Calculated properties

an extra Mn atom in amorphous Si3N4, mean over cells' lowest sites by DD-PBE0 on r2SCAN geometries (remark: not checked against measurements; a learned potential made the glass; the guest binds to a flaw of the glass in some cells; charge or spin leaves the guest in some cells) → transition level above valence band (+3/+2) 0.31 eV
normal spinel magnesium aluminate, Ta_Mg by DD-RSH-CAM (remark: spin-orbit coupling matters here, and is left out; less sure for a partly filled d or f shell; the host's gap may be too wide) → transition level above valence band (+3/+2) 5.01 eV, transition level below conduction band (+3/+2) 4.22 eV, transition level above valence band (+2/+1) 5.77 eV, transition level below conduction band (+2/+1) 3.46 eV, transition level above valence band (+1/0) 7.54 eV, transition level below conduction band (+1/0) 1.69 eV
hexagonal La2O3 (P-3m1), Ca on La's site by r2SCAN with HSE06 band edges (remark: r2SCAN misplaces the host's 4f levels; the host's gap may be too narrow; the carriers probably lie mostly on the host's atoms; this method missed its lab check) → transition level above valence band (+1/-1) 1.01 eV, transition level below conduction band (+1/-1) 4.27 eV
wurtzite AlN (P63mc), As on N's site, net spin 1 μB at charge +1 and 0 μB at charge 0 by r2SCAN meta-GGA (remark: this method missed its lab check) → transition level above valence band (+1/0) 0.76 eV, transition level below conduction band (+1/0) 4.15 eV
hafnon (hafnium silicate), Sn_Hf, M_tot = 0 μ_B at q = 0, M_tot = 1 μ_B at q = -1 by DD-r2SCAN (remark: one charge is never the lowest (negative U)) → transition level above valence band (0/-1) 6.08 eV, transition level below conduction band (0/-1) 2.50 eV
ferroelectric LiNbO3 (R3c), Ni on Nb's site by DD-RSH-CAM (remark: less sure for a partly filled d or f shell; a charge may not be stable; this method missed its lab check) → transition level above valence band (+2/0) 2.26 eV, transition level below conduction band (+2/0) 3.93 eV, transition level above valence band (0/-3) 2.56 eV, transition level below conduction band (0/-3) 3.64 eV
HZO (HfZrO4) (#7), Ti_Hf-Ga_Hf, alloy with ordered site occupancies, energetically preferred defect structure taken separately for each charge by HSE06 hybrid DFT (remark: the pair may not be bound; not checked against measurements) → transition level above valence band (-2/-3) 5.22 eV, pressure coefficient of the transition level's height above the valence band (-2/-3) 28 meV/GPa, pressure coefficient of the transition level's depth below the conduction band (-2/-3) -17 meV/GPa
interstitially incorporated Ag in amorphous Al3O3N, averaged over cells with only the lowest-energy site of each counted by r2SCAN+rVV10 on r2SCAN geometries (remark: not checked against measurements; a learned potential made the glass) → transition level above valence band (+1/-1) 2.80 eV
H_i (within the layer) in free-standing single-layer GaSe by r2SCAN+rVV10 (remark: such values missed their lab check) → transition level above valence band (+1/-1) 1.34 eV, transition level below conduction band (+1/-1) 1.25 eV, transition level relative to the vacuum level (+1/-1) -4.74 eV
bixbyite indium(III) oxide (#206), V_In-Mg_In, In sites with 6 O ligands, mean bond length 2.18 Å, and 6 O ligands, mean bond length 2.19 Å, net spin moment 2 μB when the charge is 0 and 1 μB when it is -1 by r2SCAN meta-GGA (remark: this method missed its lab check) → transition level above valence band (0/-1) 0.85 eV, transition level below conduction band (0/-1) 0.82 eV
antimonselite (antimony triselenide), Sc_Sb, 4c site, 5-fold coordinated by selenium, average site–Se distance 2.84 Å by DD-RSH-CAM (remark: less sure for a partly filled d or f shell; a charge may not be stable) → transition level above valence band (+2/0) 0.23 eV, transition level below conduction band (+2/0) 1.14 eV
monoclinic hafnia (#14), Y_Hf-Nb_Hf, most stable geometry for each charge state by HSE06 hybrid DFT (remark: not checked against measurements) → transition level above valence band (+1/0) 0.30 eV, pressure coefficient of the transition level's height above the valence band (+1/0) -2 meV/GPa, pressure coefficient of the transition level's depth below the conduction band (+1/0) 2 meV/GPa